{"compound": "LuCN2F", "space_group": "Cmcm", "method": "r2SCAN", "electron effective mass m* [m₀]": 0.55}
{"compound": "ordered In0.5Al0.5BN2", "space_group": "Pmm2", "method": "PBEsol", "electron effective mass m* [m₀]": 0.35}
{"compound": "In2AlGaB2As6", "space_group": "P1", "method": "r2SCAN", "electron effective mass m* [m₀]": 0.27}
{"compound": "SnSi5C6", "space_group": "P-4m2", "method": "r2SCAN+D3(BJ)", "remark": "doubtful", "electron effective mass m* [m₀]": 0.29}
{"compound": "ordered CsBa0.5Sr0.5F3", "space_group": "Fm-3m", "method": "MS1", "electron effective mass m* [m₀]": 0.49}
{"compound": "ordered Ga2Si0.5Ge1.5O7", "space_group": "R-3m", "method": "WC", "electron effective mass m* [m₀]": 0.23}
{"compound": "ZrGe3Si2N8", "space_group": "R-3m", "method": "r2SCAN", "electron effective mass m* [m₀]": 0.34}
{"compound": "ordered NaBeAs0.5P0.5", "space_group": "Imma", "method": "r2SCAN+D3(BJ)-ATM", "electron effective mass m* [m₀]": 0.50}
{"compound": "Tl2PbCl6", "space_group": "P-3m1", "method": "PBEsol", "electron effective mass m* [m₀]": 0.56}
{"compound": "Li2ThBr6", "space_group": "P-31m", "method": "HSE06+D3(BJ)", "electron effective mass m* [m₀]": 1.37}
{"compound": "CdPb2SSe2", "space_group": "Cmc21", "method": "LDA", "electron effective mass m* [m₀]": 0.24}
{"compound": "ordered K1.5Rb0.5PdH2", "space_group": "Amm2", "method": "LDA", "electron effective mass m* [m₀]": 0.30}
{"compound": "KNaTeBr6", "space_group": "P312", "method": "MS2", "remark": "doubtful", "electron effective mass m* [m₀]": 1.55}
{"compound": "K2Au2SeS3", "space_group": "Amm2", "method": "PBEsol", "electron effective mass m* [m₀]": 0.65}
{"compound": "NbIrSn", "space_group": "F-43m", "method": "LDA", "electron effective mass m* [m₀]": 0.22}
{"compound": "Mg2HgSSe2", "space_group": "P3m1", "method": "r2SCAN", "electron effective mass m* [m₀]": 0.14}